DFT results

We ran DFT-HSE06 on Rb2TlVSe4 [I-42m] and found that its theoretical band gap is 2.23 eV. We ran DFT-HSE06 on the Sc-Ta-Ni-Sn compound ScTaNi2Sn2 [R3m] and found that its theoretical band gap is 0.59 eV. We ran DFT-HSE06 on strontium gallium zirconium oxide (Sr3Ga2ZrO8) [P-3m1] and found that its theoretical band gap is 5.12 eV. We ran DFT-HSE06 on CsVH2Br8 [P-1] and found that its theoretical band gap is 1.34 eV.